## ZnMgS2 (#33), +0.5% equibiaxial strain in (001)
r2SCAN results
ΔE vs. the undeformed cell: 0.411 meV atom⁻¹
avg. in-plane stress (+ = tension): 0.617 GPa

## stannous iodide (SnI2) (#156), shear strain of +2.25% between the [0001] and [1-100] directions
r²SCAN+rVV10 results
ΔE vs. the undeformed cell: 0.426 meV atom⁻¹
shearing stress: 0.149 GPa

## delafossite copper aluminum dioxide (#166), +0.8% uniaxial deformation along [11-20]
PET-OMat-S (machine-learned potential) results
ΔE vs. the undeformed cell: 0.495 meV atom⁻¹
stress along the uniaxial loading direction (positive for tension): 1.944 GPa

## AlCdCuS3 (#8), -2% equibiaxial strain in (001)
MACE-MPA-0 (machine-learned potential) results
ΔE vs. the undeformed cell: 4.481 meV atom⁻¹
avg. in-plane stress (+ = tension): -1.716 GPa

## Sc2RbCl7 (#65), (001) in-plane biaxial strain of +3%, no out-of-plane cell relaxation
PET-OMat-S (machine-learned potential) results
ΔE vs. the undeformed cell: 12.94 meV atom⁻¹
avg. in-plane stress (+ = tension): 2.358 GPa

## WAlO4 (C2/m), +2% biaxial strain in the (001) plane, other dimensions held
PET-OMAD-S+D3(BJ) (machine-learned potential) results
ΔE vs. the undeformed cell: 13.25 meV atom⁻¹
avg. in-plane stress (+ = tension): 10.48 GPa

## hexagonal delafossite CuScO2, shear strain of +3.38% between the [0001] and [11-20] directions
rigid-ion Morse (force field) results
ΔE vs. the undeformed cell: -0.416 meV atom⁻¹
shearing stress: -0.302 GPa

## weberite-type TaLa3O7, -0.5% uniaxial deformation along [100]
N12 results
ΔE vs. the undeformed cell: 0.232 meV atom⁻¹
stress along the uniaxial loading direction (positive for tension): -0.896 GPa

## Hg2Cd3SeTe4 (#160), -0.8% equibiaxial strain in (10-10)
r2SCAN results
ΔE vs. the undeformed cell: 0.842 meV atom⁻¹
avg. in-plane stress (+ = tension): -0.495 GPa

## GeSi3 (#156), +1.2% equibiaxial strain in (0001)
LAK results
ΔE vs. the undeformed cell: 4.306 meV atom⁻¹
avg. in-plane stress (+ = tension): 2.662 GPa

## RbLiBr2 (Immm), -0.75% uniaxial strain along [100]
vdW-DF2 results
ΔE vs. the undeformed cell: 0.154 meV atom⁻¹
stress along the uniaxial loading direction (positive for tension): -0.178 GPa

## Sn2ScLiO6 (#146), +2.4% axial strain along [0001] at fixed cross-section
r2SCAN results
ΔE vs. the undeformed cell: 4.902 meV atom⁻¹
stress along the uniaxial loading direction (positive for tension): 5.641 GPa

## Cs5F4Cl (#12), shear strain of +1.12% between the [100] and [010] directions
LDA results
ΔE vs. the undeformed cell: 0.262 meV atom⁻¹
shearing stress: 0.286 GPa

## BiMgSbF12 (#1), -1.5% equibiaxial strain in (001)
rVV10 results
ΔE vs. the undeformed cell: 1.125 meV atom⁻¹
avg. in-plane stress (+ = tension): -0.890 GPa

## ZrHfGe2O8 (#119), (100) in-plane biaxial strain of +1.6%, no out-of-plane cell relaxation
PBEsol results
ΔE vs. the undeformed cell: 9.750 meV atom⁻¹
avg. in-plane stress (+ = tension): 8.042 GPa

## Al2GaInP4 (#111), +1.6% uniaxial deformation along [001]
r2SCAN results
ΔE vs. the undeformed cell: 1.472 meV atom⁻¹
stress along the uniaxial loading direction (positive for tension): 1.410 GPa

## Al3GaAs4 (#215), +3% equibiaxial strain in (001)
revTPSS results
ΔE vs. the undeformed cell: 12.67 meV atom⁻¹
avg. in-plane stress (+ = tension): 2.905 GPa

## Zn2Cd6SSe7 (#156), +4.5% equibiaxial strain in (0001)
Stillinger-Weber (force field) results
ΔE vs. the undeformed cell: 38.18 meV atom⁻¹
avg. in-plane stress (+ = tension): 4.970 GPa

## Ag2O3 (Fdd2), -3% biaxial strain in the (100) plane, other dimensions held
optB88-vdW results
remark: doubtful: it relaxed to a cell whose proportions differ from the given one's by over 8%
ΔE vs. the undeformed cell: 17.03 meV atom⁻¹
avg. in-plane stress (+ = tension): -7.635 GPa

## PdSrSb (#187), +3% uniaxial deformation along [1-100]
PET-OMAD-S (machine-learned potential) results
ΔE vs. the undeformed cell: 3.904 meV atom⁻¹
stress along the uniaxial loading direction (positive for tension): 1.540 GPa

## AlGaBeSe4 (#82), +1.6% equibiaxial strain in (001)
PBEsol results
ΔE vs. the undeformed cell: 2.521 meV atom⁻¹
avg. in-plane stress (+ = tension): 1.121 GPa

## CoB (Pnma), +3% biaxial strain in the (010) plane, other dimensions held
HSE06 results
ΔE vs. the undeformed cell: 29.91 meV atom⁻¹
avg. in-plane stress (+ = tension): 20.01 GPa

## Zn3Be2Se4Te (#160), -2% equibiaxial strain in (11-20)
SevenNet-0+D3(BJ) (machine-learned potential) results
ΔE vs. the undeformed cell: 5.744 meV atom⁻¹
avg. in-plane stress (+ = tension): -2.149 GPa

## In5P4Sb (#8), +1% uniaxial deformation along [100]
r2SCAN results
ΔE vs. the undeformed cell: 0.836 meV atom⁻¹
stress along the uniaxial loading direction (positive for tension): 0.976 GPa

## Ag2Ba2SeTeF2 (#99), (100) in-plane biaxial strain of +3%, no out-of-plane cell relaxation
PBEsol results
ΔE vs. the undeformed cell: 14.01 meV atom⁻¹
avg. in-plane stress (+ = tension): 3.071 GPa

## In3GaAl2N6 (P3m1), +2.4% biaxial strain in the (0001) plane, other dimensions held
r²SCAN+D3(BJ)-ATM results
ΔE vs. the undeformed cell: 17.16 meV atom⁻¹
avg. in-plane stress (+ = tension): 8.376 GPa

## Pb2Cs2I2Cl3Br (#38), shear strain of +5.4% between the [100] and [001] directions
LDA results
ΔE vs. the undeformed cell: 0.659 meV atom⁻¹
shearing stress: 0.161 GPa

## SnPb4STe4 (#166), -1% equibiaxial strain in (10-10)
r²SCAN+rVV10 results
ΔE vs. the undeformed cell: 1.544 meV atom⁻¹
avg. in-plane stress (+ = tension): -0.785 GPa

## Ga4TeS3 (P3m1), -2.25% biaxial strain in the (0001) plane
rVV10 results
ΔE vs. the undeformed cell: 8.908 meV atom⁻¹
avg. in-plane stress (+ = tension): -2.681 GPa

## elemental silicon (Si) (#12), (001) in-plane biaxial strain of +4.5%, no out-of-plane cell relaxation
SCC-DFTB (tight binding) results
ΔE vs. the undeformed cell: 50.92 meV atom⁻¹
avg. in-plane stress (+ = tension): 7.853 GPa

## wurtzite BeTe (P63mc), +2.4% biaxial strain in the (0001) plane
PBEsol results
ΔE vs. the undeformed cell: 10.49 meV atom⁻¹
avg. in-plane stress (+ = tension): 3.220 GPa

## β-SeO2 (Pmc21), +0.8% biaxial strain in the (001) plane
optB88-vdW results
ΔE vs. the undeformed cell: 0.316 meV atom⁻¹
avg. in-plane stress (+ = tension): 0.580 GPa